{"compound": "LuCaNaF₆", "space_group": "P3, No. 143", "method": "DD-r2SCANH", "calculated band gap E_g [eV]": 12.63}
{"compound": "InLi₆Ba₂", "space_group": "P3̄m1, No. 164", "system": "+3% uniaxial deformation along [0001]", "method": "HSE", "calculated band gap E_g [eV]": 0.00}
{"compound": "Zn₃Ru₃Sc₆BC₂", "space_group": "C2/m, No. 12", "method": "GGA-PBEsol", "calculated band gap E_g [eV]": 0.00}
{"compound": "FeIr3Ni2", "space_group": "Cmmm", "method": "DFT-LDA", "calculated band gap E_g [eV]": 0.00}
{"compound": "ZnGaAsS", "space_group": "R3m", "method": "HSE", "calculated band gap E_g [eV]": 1.83}
{"compound": "Zr2MoSi2", "space_group": "P4/mbm", "method": "vdW-DF-cx", "calculated band gap E_g [eV]": 0.00}
{"compound": "YRu12B6", "space_group": "R-3m", "method": "GGA-PBEsol", "calculated band gap E_g [eV]": 0.00}
{"compound": "Pt₇Fe₂", "space_group": "P3̄1m, No. 162", "system": "+1.5% uniaxial deformation along [0001]", "method": "WC", "calculated band gap E_g [eV]": 0.00}
{"compound": "CuRu₂Hf", "space_group": "P4/mmm, No. 123", "system": "under an applied pressure of 4 GPa", "method": "HSE", "calculated band gap E_g [eV]": 0.00}
{"compound": "W₅Ta₂Al", "space_group": "Pm, No. 6", "method": "HSE03", "calculated band gap E_g [eV]": 0.00}
{"compound": "Nb₃Ta₂", "space_group": "I4/mmm, No. 139", "method": "mBEEF", "calculated band gap E_g [eV]": 0.00}
{"compound": "VMo8", "space_group": "I4/mmm", "method": "DFT-LDA", "calculated band gap E_g [eV]": 0.00}